HSE06 predicts that monoclinic SrY2F8 (C2/m, no. 12) has a calculated band gap of 9.45 eV.

r²SCAN+rVV10 predicts that monoclinic ScNbSe4 (P2/c, no. 13) has a formation energy of -1.17 eV/atom.

r2SCAN gives orthorhombic Na2OsF7 (Pnna, no. 52) a calculated band gap of 0.56 eV.

r2SCAN predicts that orthorhombic LaCr3Sn (Pmma, no. 51) has a density of 6.68 g/cm³, an energy above competing phases of 91 meV/atom, a cohesive energy of 3.81 eV/atom and a states at Fermi level of 0.27 per eV per atom.

r²SCAN+rVV10 predicts that Sr2PdPt (Amm2) has a volume of 26.1 Å³/atom.

r²SCAN+rVV10 gives monoclinic ZnGeSiO5 (P2/c, no. 13) a formation energy of -2.19 eV/atom.

r²SCAN+DMFT at 600 K with a fixed double counting, paramagnetic predicts that monoclinic Co2Sn5 (C2/c, no. 15) has a paramagnet's gap by DMFT of 0.0 eV, a mass enhancement by DMFT of 1.23, an electronic heat capacity coefficient γ by DMFT, per formula unit of 10.5 mJ/(mol K²), a largest instantaneous local moment along one axis by DMFT of 1.37 μB and a paramagnet's largest lasting local moment along one axis by DMFT of 0.13 μB.

r²SCAN+rVV10 gives triclinic Hg3Bi2P4 (P-1, no. 2) a magnetic moment of 0.00 μB/atom.

r2SCAN gives monoclinic Ca3Hf2Ge (P2_1/m, no. 11) a volume of 30.1 Å³/atom.

r2SCAN predicts that monoclinic MnAl3N4 (Cm, no. 8) (remark: the magnetic order is undecided) has a magnetic moment of 0.00 μB/atom.

r2SCAN predicts that trigonal CaFeCuAs2 (P3m1, no. 156) has a largest atomic moment of 3.17 μB, a magnetisation of 0.00 T, a size of the spin polarisation at Fermi level of 0.00 % and a lead of parallel spins over the best other order of -280 meV per magnetic atom.

r²SCAN+rVV10 predicts that triclinic Pb2TiO5 (P1, no. 1) has a formation energy of -1.97 eV/atom.